First-principles data

crystal  symmetry  case  functional  remark  result
bare Si(100) in the p(2×2) buckled-dimer reconstruction  -  C atom (bonded to 3 H and Al; one of 2 alike) of intact adsorbed AlMe2(OiPr), coverage 0.85 per nm²  r²SCAN+rVV10  at best metastable, as a reacted form is lower  shortest bond length C-H 1.09 Å; longest bond length C-H 1.10 Å; bond length C-Al 1.96 Å; height above the adsorbate-free surface's top heavy atom 3.1 Å
loss of F⁻ from AsF2 on gas-phase electron attachment to leave neutral AsF  -  -  r²SCAN-D4//ωB97X-D3(BJ)  not checked against measurements  thermochemical threshold energy at 0 K 1.31 eV
clean (110) facet of W  -  reaction [C5H7O2]* + MoCl5 → Cl* + [C5H7O2]MoCl4* at a full inhibitor layer of acetylacetone (enol) (bound by Hacac → C5H7O2* + ½ H2; 2.7 per nm²), 1.48 nm² cell  optB88-vdW//r²SCAN+rVV10  not checked against measurements; other bonds change too  reaction energy (from the separated reactants to the adsorbed products) -1.48 eV
Ta2N  P-3m1, No. 164  random substitution of nitrogen by chlorine, 3.0 per 100 lattice sites, or 9% of the N sites  PBEsol  many defects may have changed form on relaxing  typical distance from Cl to the nearest Cl 4.66 Å; typical distance from Cl to the nearest N 3.06 Å; typical distance from Cl to the nearest Ta 2.40 Å; typical distance from N to the nearest N 3.05 Å; typical distance from N to the nearest Ta 2.15 Å; typical distance from Ta to the nearest Ta 2.91 Å
amorphous HfO2 with 6.7 OH per 100 Å² of surface  -  benzenethiol adsorbed, 1.19 nm² cell, gas at 10 Pa  transition-state theory on rev-vdW-DF2//r²SCAN+rVV10  not checked against measurements; one patch of a glass that a learned potential made  log10 of the equilibrium fractional coverage by the intact molecule, ignoring reactions (250 °C) -5.7
chlorine-on-oxygen substitutional defect in amorphous indium-gallium-zinc oxide (In:Ga:Zn molar ratio of 5:1:3)  -  at an O site originally bonded to Ga at 1.88 Å, In at 2.16 Å, In at 2.18 Å, In at 2.23 Å  HISS  a learned potential made the glass; not checked against measurements; one site in one model  transition level below conduction band (+1/-1) -0.56 eV
a-SiO2 functionalized with OH at 4.1 groups/nm²  -  Si atom (in F2Si; bonded to 2 F, and to O and Si of the surface) of reacted SiF2 (inserted into a surface Si-O bond), coverage 0.69 per nm²  PBEsol ΔSCF on r²SCAN+rVV10 geometries  not checked against measurements; one small patch, and a learned potential made the glass; the surface is metastable, as it has a lower form; other products may be lower  core-level Si 2p3/2 binding-energy shift (relative to Si bonded to 2 F in gaseous SiF2) -1.86 eV
the gas-phase reaction PCl3 + NH3 → PCl2(NH2) + HCl  -  -  CCSD(T)//PBE0-D3(BJ)  not checked against measurements  reaction enthalpy at 298 K -4.4 kJ/mol
hcp Ru bicrystal interface, asymmetric 55° grain boundary, plane pair (-11 7 4 1)/(-3 4 -1 -6)  -  -  RPBE  not checked against measurements  grain boundary energy 2 J/m²
SiClCH3* → CH3* + SiCl* step on the Si-terminated ZrSi2(021) slab (bulk axes ordered c < a < b)  -  -  RPBE//rev-vdW-DF2  not checked against measurements  reaction energy (each species adsorbed separately) -0.49 eV
the third transition state in the aqueous cleavage of the Si-N bond of Si(NH2)3-N(SiH3)2 (a cluster model of silicon nitride) by NH2OH (by its O)  -  3 further explicit waters, etchant at 1 mol/L, associative path; at this point: Si-O forms  B3LYP-D4/C-PCM  -  Si-N distance (bond to the leaving group) 1.778 Å; magnitude of the imaginary frequency 120 cm-1; Si-O distance (forming bond) 2.700 Å; angle between the forming bond and the bond to the leaving group 173 degrees
loss of H⁻ from BHBr on gas-phase electron attachment to leave neutral BBr  -  -  PBE0-D3(BJ)//ωB97X-D3(BJ)  not checked against measurements  thermochemical threshold energy at 0 K 2.36 eV
gas-phase reaction ReCp(CO)2(SMe2) → ReCp(CO)(SMe2) + CO  -  -  r²SCAN-D4//PBE0-D3(BJ)  not checked against measurements  bond dissociation enthalpy at 298 K 300.8 kJ/mol
bare Ge(100) in the p(2×2) buckled-dimer reconstruction  -  Cl atom (bonded to Ge of the surface) of the adsorbed product of the step MoO2Cl2 → MoO2Cl* + Cl*, coverage 0.78 per nm²  r²SCAN on r²SCAN+rVV10 geometries  the product may have lower forms  Bader charge of Cl (ground state) -0.55 e; Bader charge of Cl (with the core hole, counting its charge) 0.08 e; adsorbate's gain of Bader electrons with the core hole (which overstates the charge transfer) 0.30
ZnO  -  nitrogen-nitrogen pair (NO–NO), charge +2, C1 symmetry, local vibrational mode: the only one, mainly a stretch of N-N  PBEsol at r²SCAN's lattice  its lab check passed, but had no case like this; the structure may be metastable in r2SCAN; the structure changed as it relaxed  harmonic wavenumber 2155 cm-1
clean (110) facet of Mo  -  reaction [C5H14NSi]* + InMe3 → Me* + [C5H14NSi]InMe2* (InMe3 = trimethylindium) at a full inhibitor layer of (dimethylamino)trimethylsilane (bound by SiMe3(NMe2) → SiC5H14N* + ½ H2; 2.0 per nm²), 1.54 nm² cell  rev-vdW-DF2//r²SCAN+rVV10  not checked against measurements; from a constrained structure, not a true saddle  transition-state energy (relative to the separated reactants) 0.41 eV; activation barrier (from the adsorbed state) 0.76 eV